AgBr6Ce (space group P-1, #2) by r2SCAN+rVV10 -> largest spin magnetic moment in an atom-centered sphere 0.19 μB
Nb2Se6V (space group P-1, #2) by r2SCAN+rVV10 -> largest spin magnetic moment in an atom-centered sphere 1.85 μB
RbCeMnS3 (space group Cmcm) by r2SCAN+rVV10 -> largest spin magnetic moment in an atom-centered sphere 4.01 μB, E(best non-AM order) − E(best AM order) -18 meV per magnetic atom
CaFe2O(BO3)2 (space group R32) by r2SCAN+U -> largest spin magnetic moment in an atom-centered sphere 3.68 μB, E(best non-AM order) − E(best AM order) -3.2 meV per magnetic atom
Al2Rh3V (space group P4/mmm, #123) by DFT (r2SCAN) -> largest spin magnetic moment in an atom-centered sphere 1.15 μB
EuLiS3Y (space group C2/m, #12) by DFT (r2SCAN) -> largest spin magnetic moment in an atom-centered sphere 6.78 μB
Li3PuTe6Y2 (space group C2/m, #12) by r2SCAN+rVV10 -> largest spin magnetic moment in an atom-centered sphere 4.96 μB
La3As2 (space group R-3m) by r2SCAN+rVV10 -> largest spin magnetic moment in an atom-centered sphere 0.29 μB
Cu6F11MgO (space group P1, #1) by r2SCAN+U -> largest spin magnetic moment in an atom-centered sphere 0.77 μB
LaSc7 (space group Fm-3m) by DFT (r2SCAN) -> largest spin magnetic moment in an atom-centered sphere 0.49 μB
Al9Mn3Sr (space group C2/m, #12) by DFT (r2SCAN) -> largest spin magnetic moment in an atom-centered sphere 2.98 μB
GaTiV2 (space group Cmcm, #63) by DFT (r2SCAN) -> largest spin magnetic moment in an atom-centered sphere 0.62 μB
Rb2LaCeSe4 (space group P2/m) by r2SCAN+rVV10 -> largest spin magnetic moment in an atom-centered sphere 1.02 μB
Co2Se2ICl (space group Pmm2) by r2SCAN+rVV10 -> largest spin magnetic moment in an atom-centered sphere 0.28 μB
Hf2In3Ti3 (space group Immm, #71) by DFT (r2SCAN) -> largest spin magnetic moment in an atom-centered sphere 1.02 μB
CaFeIrP2 (space group I-4m2, #119) by DFT (r2SCAN) -> largest spin magnetic moment in an atom-centered sphere 2.12 μB